DFT results

Formula; Space group; Theory; Remark; Result
SrEuAs2; P63/mmc; r²SCAN; -; "largest atomic moment 6.76 μB; magnetisation 0.00 T; size of the spin polarisation at Fermi level 0.0 %; lead of parallel spins over the best other order -6 meV per magnetic atom"
BaFe(SO4)2; P-1; r2SCAN+U; the magnetic order is undecided; "largest atomic moment 3.49 μB; magnetisation 0.00 T; lead of parallel spins over the best other order -0.4 meV per magnetic atom"
ZrMn; P4/mmm; r²SCAN; the magnetic order is undecided; "largest atomic moment 3.65 μB; magnetisation 0.00 T; size of the spin polarisation at Fermi level 0.0 %; lead of parallel spins over the best other order -1 meV per magnetic atom"
Na5Co2F12; R3; r2SCAN+U; the magnetic order is undecided; "largest atomic moment 3.14 μB; magnetisation 0.14 T; lead of parallel spins over the best other order 0.0 meV per magnetic atom"